Q: What does PBEsol give for rhombohedral Sr3CdC4N8 (R-3m, #166) (remark: doubtful)?
A: The directionally averaged hole effective mass (harmonic mean) is 1.067 m_0.

Q: What does LAK give for CdSnTeO6 (P312)?
A: The directionally averaged hole effective mass (harmonic mean) is 4.164 m_0.

Q: What does r2SCAN+SOC give for orthorhombic CdBe3SeTe3 (Amm2, #38)?
A: The directionally averaged hole effective mass (harmonic mean) is 0.295 m_0.

Task: estimate the r2SCAN+D4 result for rhombohedral LiCa2AgBr6 (R3, #146) (remark: doubtful).
Answer: directionally averaged hole effective mass (harmonic mean) 3.062 m_0

Task: estimate the PBEsol result for orthorhombic SrLuAgS3 (Cmcm, #63).
Answer: directionally averaged hole effective mass (harmonic mean) 0.503 m_0, arithmetic mean of the Voigt and Reuss shear moduli 23.95 GPa, isotropic Young's modulus in the Voigt–Reuss–Hill (VRH) scheme 63.39 GPa, maximum zone-centre vibrational frequency of the computational cell 303.6 cm-1, Poisson's ratio from the Hill-averaged bulk and shear moduli 0.324 and vL (polycrystal) 3.909 km s⁻¹

Q: What does r²SCAN give for orthorhombic ScSbGa2O6 (Pcc2, #27) (remark: doubtful)?
A: The directionally averaged hole effective mass (harmonic mean) is 1.576 m_0.

Q: What does PBEsol give for rhombohedral In3Al2P2As3 (R3m, #160)?
A: The directionally averaged hole effective mass (harmonic mean) is 0.119 m_0, the arithmetic mean of the Voigt and Reuss shear moduli is 32.67 GPa, the isotropic Young's modulus in the Voigt–Reuss–Hill (VRH) scheme is 84.13 GPa, the single-crystal elastic constant C11 is 115.5 GPa and the single-crystal elastic constant C12 is 43.73 GPa.

Task: estimate the r²SCAN result for monoclinic Mg2Cd2Zn2SO5 (C2, #5).
Answer: directionally averaged hole effective mass (harmonic mean) 0.665 m_0

Task: estimate the TM result for triclinic BaAg2SiS3Se (P1, #1).
Answer: directionally averaged hole effective mass (harmonic mean) 0.410 m_0

Q: What does r²SCAN give for Cu2GaAlTe4 (I-42m)?
A: The directionally averaged hole effective mass (harmonic mean) is 0.216 m_0.

Q: What does PBEsol give for orthorhombic BaSrCa2I8 (Immm, #71)?
A: The directionally averaged hole effective mass (harmonic mean) is 1.437 m_0, the maximum zone-centre vibrational frequency of the computational cell is 184.1 cm-1 and the ΔE_mix vs. Cmmm SrCaI4 and Cmmm BaCaI4 is 1.380 meV per atom.

Task: estimate the PBEsol+D3(BJ) result for monoclinic MgBeCd4Se2Te4 (C2, #5).
Answer: directionally averaged hole effective mass (harmonic mean) 0.217 m_0

Q: What does TASK give for trigonal GaB2As2Sb (P3m1, #156)?
A: The directionally averaged hole effective mass (harmonic mean) is 0.166 m_0.

Q: What does r²SCAN give for monoclinic SrGeN2O8 (C2/m, #12) (remark: doubtful)?
A: The directionally averaged hole effective mass (harmonic mean) is 1.634 m_0.

Task: estimate the PBEsol result for monoclinic BaSr3Bi2In2S10 (Cm, #8).
Answer: directionally averaged hole effective mass (harmonic mean) 0.720 m_0, arithmetic mean of the Voigt and Reuss shear moduli 23.88 GPa, isotropic Young's modulus in the Voigt–Reuss–Hill (VRH) scheme 61.14 GPa, maximum zone-centre vibrational frequency of the computational cell 346.7 cm-1, ΔE_mix vs. Cmc21 Ba2BiInS5 and Cmc21 Sr2BiInS5 1.146 meV per atom and Poisson's ratio from the Hill-averaged bulk and shear moduli 0.280

Q: What does HSE06 give for trigonal RbLiZrF6 (P312, #149) (remark: doubtful)?
A: The directionally averaged hole effective mass (harmonic mean) is 6.894 m_0.

Q: What does LDA give for rhombohedral Mg4Se7O (R3, #146)?
A: The directionally averaged hole effective mass (harmonic mean) is 0.674 m_0.

Q: What does r²SCAN give for trigonal RbRhTe2 (P-3m1, #164)?
A: The directionally averaged hole effective mass (harmonic mean) is 0.650 m_0.

Q: What does optB88-vdW give for trigonal B2NP (P3m1, #156)?
A: The directionally averaged hole effective mass (harmonic mean) is 0.348 m_0.

Q: What does LDA (VWN) give for monoclinic YScGe2O7 (C2, #5) (remark: doubtful)?
A: The directionally averaged hole effective mass (harmonic mean) is 2.005 m_0.

Q: What does r2SCAN+rVV10 give for KCoS2 (R3m)?
A: The directionally averaged hole effective mass (harmonic mean) is 2.451 m_0.

Q: What does HLE17 give for tetragonal B4CO4 (I-4, #82)?
A: The directionally averaged hole effective mass (harmonic mean) is 1.890 m_0.

Q: What does v2-sregTM give for In2SnTe5 (P1) (remark: doubtful)?
A: The directionally averaged hole effective mass (harmonic mean) is 0.498 m_0.

Q: What does LDA give for tetragonal Cd5SSe4 (I-4m2, #119)?
A: The directionally averaged hole effective mass (harmonic mean) is 0.125 m_0.

Task: estimate the r2SCAN+D3(BJ) result for MgCdZn5S7 (R3m).
Answer: directionally averaged hole effective mass (harmonic mean) 0.621 m_0

Q: What does r2SCAN+D3(BJ) give for trigonal Pb2ZnI6 (P-31m, #162)?
A: The directionally averaged hole effective mass (harmonic mean) is 0.638 m_0.

Task: estimate the PBEsol result for triclinic Cs2Bi2O5 (P1, #1) (remark: doubtful).
Answer: directionally averaged hole effective mass (harmonic mean) 2.041 m_0

Q: What does r2SCAN-L give for monoclinic Ga2B2AsP3 (Pm, #6)?
A: The directionally averaged hole effective mass (harmonic mean) is 0.340 m_0.

Q: What does mTASK give for monoclinic In2AlPSb2 (Cm, #8)?
A: The directionally averaged hole effective mass (harmonic mean) is 0.172 m_0.

Task: estimate the r2SCAN+D4 result for orthorhombic Cs2K2H3Br (Pmmm, #47) (remark: doubtful).
Answer: directionally averaged hole effective mass (harmonic mean) 2.089 m_0

Q: What does optPBE-vdW give for rhombohedral RbAuICl (R3m, #160) (remark: doubtful: it relaxed to a cell whose proportions differ from the given one's by over 8%)?
A: The directionally averaged hole effective mass (harmonic mean) is 1.733 m_0.

Q: What does mTASK give for monoclinic SrSb2O4 (C2/m, #12)?
A: The directionally averaged hole effective mass (harmonic mean) is 1.585 m_0.